First-principles data

PET-OMat-S (machine-learned potential) gives Ba4Zn3AgGe4 (space group I-42m) a GH of 18.45 GPa, a VRH-averaged elastic modulus E of 46.77 GPa, a C11 of 70.95 GPa, a C12 of 16.35 GPa, a C13 of 20.56 GPa and a C33 of 48.06 GPa.